| Crystal | Space group | System | Method | Remark | Result |
|---|---|---|---|---|---|
| InSbTe<sub>4</sub> | C2/m | - | MACE-MPA-0 (machine-learned potential) | - | volume 32 Å³/atom |
| V8AlGe2 | C2/m | (001) surface, 11.2 Å film | DFT-r2SCAN | doubtful | work function 3.6 eV |
| TaSnPt2Se8 | Pm | - | r²SCAN+D3(BJ) | - | volume 23 Å³/atom |
| Ga<sub>2</sub>NAs | Cm | neutral missing gallium atom (next to 2 As and 2 N), supercell of 32 atoms | DFT-r2SCAN | - | mean outward shift of the defect site's first shell of neighbours 0.160 Å; largest shift of a host atom 0.873 Å |